Computed values

Crystal, Space group, System, Theory, Remark, Result
amorphous In-Ga oxide (In:Ga = 1:2), -, "In atom (bonded to 6 O at 2.08 to 2.25 Å), defect-free, quenched sample 7", LAK on r2SCAN geometries, "such values missed their lab check, which had only other elements; a learned potential made the glass; the sign means little, as η is near 1", ¹¹⁵In quadrupole coupling C_Q (eQV_zz/h) -230 MHz
Al7BN8, Cm, "point defect Y_Al, an ordered alloy, on the 4b site with 4 N neighbours at a mean 1.90 Å", DFT-r2SCAN, -, "off-center distance of the Y dopant, charge state 0 0.19 Å"
α-cristobalite SiO2(101) with 4.9 single silanols per nm², -, "band of the symmetric C-H stretch of CH3 bonded to Si (2 modes per cell) at the reacting site after the step O-H* + SiMe3(OMe) → O-SiMe2(OMe)* + CH4, 1.6 nm² cell", r2SCAN+rVV10, the product may have lower forms, average length of the bonds undergoing the stretching vibration 1.094 Å; Cartesian spring constant between the bonded atoms along the internuclear axis 30.1 eV/Å²
2H-aluminium nitride, -, "(Mg_Al–Zr_Al) defect complex, charge -1, spin 1/2, about Cs symmetry, nucleus: Al with 4 N at 1.83 to 1.90 Å, 3.13 Å from the atom with the most spin, mean of 2 alike", DD-PBE0 on HSE06 geometries, -, ²⁷Al quadrupolar coupling constant 3.60 MHz; Voronoi spin population of the atom 0.008 electrons